First-principles data

formation of neutral [Cd(C2H3O2)(OH)(H2O)3] from [Cd(C2H3O2)(H2O)6]⁺ in aqueous solution with release of H⁺ and 2 H2O, ligand, in any protonation state: acetate by PBE0-D3(BJ)/SMD//B3LYP-D4 with no outer waters and a literature proton hydration energy (remark: the same calculation in ωB97M-V/SMD missed its lab check; the method's mean absolute error on like measurements is 4.1 log units) -> pKa at 25 °C 8.0
acid dissociation [VOF(H2O)4]⁺ ⇌ [VOF(OH)(H2O)3] + H⁺ in water by LC-ωPBE-D3(BJ)/SMD//B3LYP-D4 with no outer waters and a literature proton hydration energy (remark: the same calculation in ωB97M-V/SMD missed its lab check; the method's mean absolute error on like measurements is 4.1 log units) -> pKa at 25 °C 6.0
the aqueous equilibrium [Pb(H2PO4)(H2O)4]⁺ ⇌ [Pb(HPO4)(H2O)4] + H⁺, ligand, in any protonation state: phosphate by LC-ωPBE-D3(BJ)/SMD//B3LYP-D4 with no outer waters and a literature proton hydration energy (remark: the same calculation in ωB97M-V/SMD missed its lab check; the method's mean absolute error on like measurements is 4.1 log units) -> pKa at 25 °C 5.9
loss of H⁺ from the neutral complex [WO2(C2H4O2)2(OH)2] to give [WO2(C2H3O2)2(OH)(H2O)]⁻ in water, ligand, in any protonation state: acetate by r2SCAN-D4/SMD//B3LYP-D4 with 12 explicit outer waters (remark: the same calculation in ωB97M-V/SMD missed its lab check; the method's mean absolute error on like measurements is 2.6 log units) -> pKa at 25 °C -1.2